Within r2SCAN+rVV10, monoclinic C10H9ClN2O4 [P21, #4] is found to have an electrons per atom (filled shells, C 2p) of 2.6, a band centre from the valence band top (filled shells, C 2p) of -4.98 eV, an electrons per atom (filled shells, H 1s) of 0.7, a band centre from the valence band top (filled shells, H 1s) of -5.74 eV, an electrons per atom (filled shells, O 2p) of 4.5 and a band centre from the valence band top (filled shells, O 2p) of -3.44 eV.
Rb4CuF7 [C2/m] was studied in r2SCAN meta-GGA, where its electrons per atom (filled shells, Rb 4p) equals 6.0, its band centre from the valence band top (filled shells, Rb 4p) equals -7.62 eV, its electrons per atom (filled shells, Cu 3d) equals 8.7, its band centre from the valence band top (filled shells, Cu 3d) equals -3.89 eV, its electrons per atom (filled shells, F 2p) equals 5.7 and its band centre from the valence band top (filled shells, F 2p) equals -1.67 eV.
Within r2SCAN+U, rhombohedral YbPuO4 [R-3m, #166] is found to have an electrons per atom (filled shells, Yb 5d) of 1.1, a band centre from the valence band top (filled shells, Yb 5d) of -3.34 eV, an electrons per atom (filled shells, Yb 4f) of 13.1, a band centre from the valence band top (filled shells, Yb 4f) of -1.48 eV, an electrons per atom (filled shells, Pu 6d) of 1.4 and a band centre from the valence band top (filled shells, Pu 6d) of -3.87 eV.
tetragonal Ca2Pd4GaAl3 [P-4m2, #115] was studied in r2SCAN meta-GGA, where its electrons per atom (filled shells, Al 3p) equals 2.3 and its band centre from the Fermi level (filled shells, Al 3p) equals -2.85 eV.
Within r2SCAN meta-GGA, orthorhombic SrB2S4 [Cccm, #66] is found to have an electrons per atom (filled shells, B 2p) of 2.3, an electrons per atom (filled shells, S 3p) of 4.6 and a band centre from the valence band top (filled shells, S 3p) of -2.63 eV.
Within r2SCAN meta-GGA, monoclinic Sr2(O2)F2 [C2/m, #12] is found to have an electrons per atom (filled shells, O 2p) of 4.7, a band centre from the valence band top (filled shells, O 2p) of -2.86 eV, an electrons per atom (filled shells, F 2p) of 5.8 and a band centre from the valence band top (filled shells, F 2p) of -4.24 eV.
tetragonal Y2MgAu4Si3 [P-4m2, #115] was studied in r2SCAN meta-GGA, where its electrons per atom (filled shells, Y 4d) equals 2.2, its band centre from the Fermi level (filled shells, Y 4d) equals -2.61 eV, its electrons per atom (filled shells, Au 5d) equals 9.6, its band centre from the Fermi level (filled shells, Au 5d) equals -5.66 eV, its electrons per atom (filled shells, Si 3p) equals 3.3 and its band centre from the Fermi level (filled shells, Si 3p) equals -3.63 eV.
monoclinic La3Au2In4 [C2/m, #12] was studied in r2SCAN meta-GGA, where its electrons per atom (filled shells, La 5d) equals 2.1, its band centre from the Fermi level (filled shells, La 5d) equals -2.45 eV, its electrons per atom (filled shells, La 4f) equals 0.2, its band centre from the Fermi level (filled shells, La 4f) equals -1.71 eV, its electrons per atom (filled shells, Au 5d) equals 9.5 and its band centre from the Fermi level (filled shells, Au 5d) equals -4.92 eV.
cubic Zr3Pd3Sb4 [I-43d, #220] was studied in r2SCAN meta-GGA, where its electrons per atom (filled shells, Sb 5p) equals 3.6 and its band centre from the valence band top (filled shells, Sb 5p) equals -3.06 eV.
Within r2SCAN meta-GGA, orthorhombic In3Sn [Immm, #71] is found to have an electrons per atom (filled shells, In 5s) of 1.3, a band centre from the Fermi level (filled shells, In 5s) of -4.47 eV, an electrons per atom (filled shells, In 5p) of 1.7, a band centre from the Fermi level (filled shells, In 5p) of -3.69 eV, an electrons per atom (filled shells, Sn 5s) of 1.6 and a band centre from the Fermi level (filled shells, Sn 5s) of -6.53 eV.
Within r2SCAN meta-GGA, orthorhombic MgFeAl4 [Pmma, #51] is found to have an electrons per atom (filled shells, Fe 3d) of 7.2, a band centre from the Fermi level (filled shells, Fe 3d) of -1.89 eV, an electrons per atom (filled shells, Al 3p) of 2.4 and a band centre from the Fermi level (filled shells, Al 3p) of -3.72 eV.
tetragonal MgHfZr2C [P4/mmm, #123] was studied in r2SCAN meta-GGA, where its electrons per atom (filled shells, Hf 5d) equals 3.1, its band centre from the Fermi level (filled shells, Hf 5d) equals -1.93 eV, its electrons per atom (filled shells, Zr 4d) equals 3.1, its band centre from the Fermi level (filled shells, Zr 4d) equals -1.83 eV, its electrons per atom (filled shells, C 2p) equals 3.4 and its band centre from the Fermi level (filled shells, C 2p) equals -3.36 eV.
Within r2SCAN meta-GGA, Ga2HfF6 [P42/mnm] is found to have an electrons per atom (filled shells, Ga 4s) of 1.8, a band centre from the valence band top (filled shells, Ga 4s) of -1.58 eV, an electrons per atom (filled shells, Ga 4p) of 0.4, a band centre from the valence band top (filled shells, Ga 4p) of -3.70 eV, an electrons per atom (filled shells, Hf 5d) of 1.5 and a band centre from the valence band top (filled shells, Hf 5d) of -5.17 eV.
monoclinic CsCuHgS2 [P2/c, #13] was studied in r2SCAN+rVV10, where its electrons per atom (filled shells, S 3p) equals 5.1 and its band centre from the valence band top (filled shells, S 3p) equals -2.54 eV.
Within r2SCAN+rVV10, Co2TaTe6 [C2/m] is found to have an electrons per atom (filled shells, Te 5p) of 4.2 and a band centre from the Fermi level (filled shells, Te 5p) of -3.40 eV.
Mg3Cu5 [P4/mmm] was studied in r2SCAN meta-GGA, where its electrons per atom (filled shells, Cu 3d) equals 9.8 and its band centre from the Fermi level (filled shells, Cu 3d) equals -3.08 eV.
Within r2SCAN meta-GGA, monoclinic Rb5ThO5 [C2/m, #12] is found to have an electrons per atom (filled shells, Rb 4p) of 5.9, a band centre from the Fermi level (filled shells, Rb 4p) of -10.50 eV, an electrons per atom (filled shells, Th 6d) of 1.6, a band centre from the Fermi level (filled shells, Th 6d) of -1.80 eV, an electrons per atom (filled shells, Th 5f) of 0.7 and a band centre from the Fermi level (filled shells, Th 5f) of -0.97 eV.
Within r2SCAN meta-GGA, rhombohedral BaCa2LaIn4 [R-3m, #166] is found to have an electrons per atom (filled shells, Ba 5p) of 5.9, a band centre from the Fermi level (filled shells, Ba 5p) of -13.82 eV, an electrons per atom (filled shells, La 5d) of 2.3, a band centre from the Fermi level (filled shells, La 5d) of -2.07 eV, an electrons per atom (filled shells, La 4f) of 0.2 and a band centre from the Fermi level (filled shells, La 4f) of -0.85 eV.
tetragonal AcFeCoB2 [I-4m2, #119] was studied in r2SCAN meta-GGA, where its electrons per atom (filled shells, Ac 6d) equals 2.1, its band centre from the Fermi level (filled shells, Ac 6d) equals -3.17 eV, its electrons per atom (filled shells, Ac 5f) equals 0.4, its band centre from the Fermi level (filled shells, Ac 5f) equals -3.40 eV, its electrons per atom (filled shells, Fe 3d) equals 6.9 and its band centre from the Fermi level (filled shells, Fe 3d) equals -1.96 eV.
Within r2SCAN meta-GGA, orthorhombic Fr2SnO3 [Cmcm, #63] is found to have an electrons per atom (filled shells, Sn 5s) of 0.7, a band centre from the valence band top (filled shells, Sn 5s) of -5.38 eV, an electrons per atom (filled shells, Sn 5p) of 1.0, a band centre from the valence band top (filled shells, Sn 5p) of -2.65 eV, an electrons per atom (filled shells, O 2p) of 5.1 and a band centre from the valence band top (filled shells, O 2p) of -1.23 eV.
monoclinic La2Pd6Sb [C2/m, #12] was studied in r2SCAN meta-GGA, where its electrons per atom (filled shells, La 5d) equals 2.0, its band centre from the Fermi level (filled shells, La 5d) equals -2.80 eV, its electrons per atom (filled shells, La 4f) equals 0.2, its band centre from the Fermi level (filled shells, La 4f) equals -2.29 eV, its electrons per atom (filled shells, Pd 4d) equals 9.3 and its band centre from the Fermi level (filled shells, Pd 4d) equals -2.96 eV.
monoclinic BaNd2Mo4O16 [C2/c, #15] was studied in r2SCAN meta-GGA, where its electrons per atom (filled shells, O 2p) equals 4.8 and its band centre from the valence band top (filled shells, O 2p) equals -2.05 eV.
cubic Ag4InSb [F-43m, #216] was studied in r2SCAN meta-GGA, where its electrons per atom (filled shells, Sb 5s) equals 1.8, its band centre from the Fermi level (filled shells, Sb 5s) equals -8.95 eV, its electrons per atom (filled shells, Sb 5p) equals 3.4 and its band centre from the Fermi level (filled shells, Sb 5p) equals -3.13 eV.
rhombohedral Rb2ZnSnBr6 [R-3, #148] was studied in r2SCAN+rVV10, where its electrons per atom (filled shells, Rb 4p) equals 6.0, its band centre from the valence band top (filled shells, Rb 4p) equals -10.42 eV, its electrons per atom (filled shells, Zn 3d) equals 10, its band centre from the valence band top (filled shells, Zn 3d) equals -6.70 eV, its electrons per atom (filled shells, Sn 5s) equals 1.9 and its band centre from the valence band top (filled shells, Sn 5s) equals -5.20 eV.